DFT results

TiFeIr2 (P4/mmm) by r²SCAN -> heat of formation -0.64 eV atom⁻¹
orthorhombic Ti2NbP (Cmcm) by r²SCAN -> heat of formation -0.89 eV atom⁻¹
cubic Nb2MoRu (Fm-3m) by r²SCAN -> heat of formation -0.28 eV atom⁻¹
Mo3Al2Ge4 (C2) by r²SCAN -> heat of formation -0.22 eV atom⁻¹